DFT results

When Ti₂TmNaO₆ [#31] is calculated with HSE06 (remark: 4f levels left out), the calculated bandgap is 4.11 eV.
When Cs3BeH5 [I4/mcm] is calculated with HSE06, the calculated bandgap is 3.67 eV.
When HfTl₂Cl₆ [#148] is calculated with HSE06, the calculated bandgap is 4.94 eV.
When ZnMoTeO6 [P21212] is calculated with HSE06, the calculated bandgap is 4.21 eV.